Computed values

Compound, Symmetry, System, Functional, Density of states within about 0.4 eV of the Fermi level [states/eV per atom], Spin polarisation near the Fermi level [%], Net spin moment of the cell [μB], Largest spin moment on one atom [μB]
tetragonal FePt6Cu, "P4/mmm, no. 123", "Ru_Fe, 1/4 substitution", DFT (PBEsol), 0.957, -6.96, 12.51, 3.259